Simulation summary

At the PBEsol ΔSCF on HSE06 geometries level, an In atom (bonded to 5 O at 2.09 to 2.33 Å; 3.8 Å from the defect's centre; 4.1 Å into the amorphous InGaZn4O7 from the interface) at a Zn vacancy with added H (charge +2; spin moment 1 μB; 2.5 Å into the amorphous InGaZn4O7 from the interface) in a stack of bilayer of a-HfO₂ on top of a-InGaZn₄O₇ (remark: atoms' shifts narrowly missed their lab check; one small model of the interface; includes a wider rearrangement of the stack; atoms move off their sites; the passivant doesn't stay bonded at the defect) shows an In 3d binding energy shift due to initial-state effects, relative to the line averaged over the interior of the amorphous InGaZn₄O₇ before the defect is introduced of -0.08 eV and a final-state relaxation component of the indium 3d photoemission shift from the average line inside the amorphous InGaZn₄O₇ before the defect is introduced of -0.01 eV.